Simulation summary

Calculations on Nb on Zr's site next to a vacancy of O in monoclinic ZrO2 [P21/c] (charge -1, spin 1, on the O site with 4 Zr at a mean 2.21 Å, about C1 symmetry, nucleus: Nb with 6 O at 2.12 to 2.27 Å, part of the defect and with the most spin) with DD-PBE0 on HSE06 geometries (remark: not checked against measurements) yield a quadrupole coupling eQVzz/h of ⁹³Nb of -27.7 MHz.